{"compound": "cadmium ferrite (CdFe2O4)", "space_group": "R3m", "method": "r2SCAN+U", "largest atomic magnetic moment [μB]": 3.94, "spontaneous magnetization [T]": 0.70, "magnetic energy difference ΔE = E_other − EFM (lowest-energy other order) [meV per magnetic atom]": -101}
{"compound": "GaFe2Mn3", "space_group": "I4_1md", "method": "r2SCAN meta-GGA", "largest atomic magnetic moment [μB]": 3.56, "spontaneous magnetization [T]": 0.00, "magnitude of the spin polarisation of the Fermi-level density of states [%]": 0.0, "magnetic energy difference ΔE = E_other − EFM (lowest-energy other order) [meV per magnetic atom]": -61}